First-principles data

- amorphous InGaZnO4, O atom (bonded to 3 Zn; to 4 Zn without the defect; 1.79 Å from the defect) at an O vacancy (charge +2; the missing O was bonded to 1 Ga and 2 Zn; nearest metals Zn at 1.9 Å, Ga at 2.1 Å, Zn at 2.6 Å, Zn at 2.8 Å and Zn at 3.3 Å): DFT (r2SCAN) (remark: not checked against measurements; a learned potential made the glass; without the cell's charged background, about 0.2 eV higher per unit of positive charge; with the core hole its sign may differ) initial-state O 1s binding-energy shift (relative to its element's mean in the defect-free film) -0.41 eV, initial-state O 1s binding-energy shift (relative to the same atom without the defect) -0.17 eV